crystal & system & theory & remark & result \\
\hline
clean tungsten (110) surface & reaction Y(MeCp)3 → C18H20Y* + H* (by C-H scission; Y(MeCp)3 = tris(methylcyclopentadienyl)yttrium) at a full inhibitor layer of aniline (bound by aniline → C6H6N* + ½ H2; 2.7 per nm²), 10 Pa gas pressure, 1.48 nm² cell & transition-state theory on optB88-vdW//r2SCAN+rVV10 & not checked against measurements; the inhibitors move aside, over an unknown barrier; with estimated vibrations & Arrhenius activation energy of the reaction from the adsorbed state (250 °C) 0.96 eV; log10 of the rate constant of the reaction from the adsorbed state in s⁻¹ (250 °C) 2.2; log10 of the reverse rate constant in s⁻¹ (250 °C) 7.6; log10 of the reaction probability per collision (250 °C) -5.3 \\
bare Ru(0001) & reaction Co(CO)3(NO) → Co(CO)2(NO)* + CO* at a full inhibitor layer of (dimethylamino)trimethylsilane (bound by SiMe3(NMe2) → SiC5H14N* + ½ H2; 1.9 per nm²), less one molecule per cell,, 1.57 nm² cell & rev-vdW-DF2//r2SCAN+rVV10 & not checked against measurements & reaction energy (from the separated reactants to the adsorbed products) -3.76 eV \\